First-principles data

## tetragonal RhBaGe3 (100) surface in I4mm, 11.3 Å thin film
WC results
remark: doubtful: it includes the strain energy of another functional's geometry
surface energy: 0.9 J/m²